When the substitutional-interstitial Al-O pair (Al on the Cu site) in Cu (Fm3̄m) (separated by 3.24 Å, 3 host atoms adjacent to both, 6 Cu around O, 108-site supercell) is calculated with RPBE on rescaled r2SCAN geometries (remark: not checked against measurements), the binding energy of the complex (positive if association is favoured) is -0.042 eV.
We ran RPBE on r2SCAN+rVV10 geometries on one Ga atom on free-standing graphene with a Stone-Wales defect (remark: the same calculation in r2SCAN+rVV10 missed its lab check) and found that its maximum binding energy over all sites, relative to the free atom (positive = bound) is 1.16 eV, its energy of the transition state for crossing the sheet, with the free atom as zero is 4.28 eV, its ΔE_min (ref. adatom on pristine sheet) is -0.68 eV and its ΔETS for passing through the sheet (ref. adatom on pristine sheet) is 4.76 eV.
We ran rev-vdW-DF2 on r2SCAN+rVV10 geometries on one lead atom on a suspended hexagonal BN single layer with one boron monovacancy (remark: the same calculation in r2SCAN+rVV10 missed its lab check) and found that its maximum binding energy over all sites, relative to the free atom (positive = bound) is 6.54 eV, its energy of the transition state for crossing the sheet, with the free atom as zero is -1.97 eV, its ΔE_min (ref. adatom on pristine sheet) is -6.05 eV and its ΔETS for passing through the sheet (ref. adatom on pristine sheet) is -1.48 eV.
When one chromium atom on a suspended hexagonal BN single layer with one boron monovacancy is calculated with rev-vdW-DF2 on r2SCAN+rVV10 geometries (remark: the same calculation in r2SCAN+rVV10 missed its lab check), the maximum binding energy over all sites, relative to the free atom (positive = bound) is 9.37 eV, the energy of the transition state for crossing the sheet, with the free atom as zero is -7.94 eV, the ΔE_min (ref. adatom on pristine sheet) is -9.13 eV and the ΔETS for passing through the sheet (ref. adatom on pristine sheet) is -7.69 eV.
When Al on one Ir site paired with O displaced from the center of a second, vacant Ir site in Ir (Fm3̄m) (108-atom host supercell) is calculated with r²SCAN (remark: this method missed its lab check on indium's pairs in Cu and Ag; may include binding to the vacancy beside O), the binding energy (most stable structure identified, positive for attraction and negative for repulsion) is 0.940 eV.
We ran r2SCAN+rVV10 on individual Sb atom on a free-standing 1H-MoS₂ membrane with a hole of one Mo atom and the six S atoms bonded to it (remark: this method missed its lab check; the empty opening is metastable) and found that its maximum binding energy over all sites, relative to the free atom (positive = bound) is 6.92 eV, its relative energy of the deepest site (zero: Sb atom in its bulk) is -4.13 eV and its ΔE_min (ref. adatom on pristine sheet) is -6.64 eV.
We ran r2SCAN+rVV10 on single Bi atom on defective monolayer h-BN (free-standing, 4-atom vacancy: one N and its three first neighbours) (remark: this method missed its lab check) and found that its maximum binding energy over all sites, relative to the free atom (positive = bound) is 6.46 eV, its energy of the transition state for crossing the sheet, with the free atom as zero is -6.30 eV, its relative energy of the deepest site (zero: Bi atom in its bulk) is -3.92 eV, its saddle-point energy for Bi permeation through the sheet, relative to bulk Bi is -3.75 eV, its ΔE_min (ref. adatom on pristine sheet) is -6.28 eV and its ΔETS for passing through the sheet (ref. adatom on pristine sheet) is -6.12 eV.
When Ti on one Al site paired with S displaced from the center of a second, vacant Al site in Al (Fm3̄m) (108-atom host supercell) is calculated with r²SCAN (remark: this method missed its lab check on indium's pairs in Cu and Ag; may include binding to the vacancy beside S; the interaction reaches far, so further shells and periodic images may matter), the binding energy (most stable structure identified, positive for attraction and negative for repulsion) is 0.241 eV.